Simulation summary

Within optB88-vdW//rev-vdW-DF2, the reaction Mo((CH3)3CN)2(CH3NCH2)(N(CH3)2)* → Mo((CH3)3CN)2(N(CH3)2)* + CH3NCH2* on Mo(110) (remark: the same calculation in rev-vdW-DF2 missed its lab check; the barrier may be too low, as DFT didn't follow the whole path) is found to have an activation barrier from the adsorbed reactant of 0.51 eV.
Mo(CO)6 adsorbed on a full inhibitor layer of ethanol (bound by EtOH → C2H5O* + ½ H2; 6.7 per nm²), less one molecule per cell, on pristine W(110) (1.48 nm² cell) was studied in r²SCAN+rVV10 (remark: the reference layer relaxed to a lower form), where its shortest distance from the molecule's O to an inhibitor's H equals 2.52 Å, its height of the precursor's Mo above the undisturbed layer's top heavy atom equals 3.3 Å and its net Bader charge of the adsorbed molecule equals -0.11 e.
Within r²SCAN-D4//ωB97X-D3(BJ), the gas-phase dissociative electron attachment e⁻ + BH2Et → BH2⁻ + C2H5 (remark: not checked against measurements; a ground state's spin is unsure) is found to have a thermochemical threshold energy at 0 K of 3.53 eV.
the cleavage of the Si–Ge bond by aqueous F⁻ in the SiF3-GeH3 cluster model of SiGe (3 further explicit waters, etchant at 1 mol/L, associative path) was studied in ωB97M-V/SMD//B3LYP-D4 (remark: this method missed its lab check), where its Gibbs energy of the fourth transition state relative to the separated reactants (2 H transfers, 25 °C) equals 6.8 kJ/mol and its Gibbs energy of the product complex relative to the separated reactants (25 °C) equals -119.2 kJ/mol.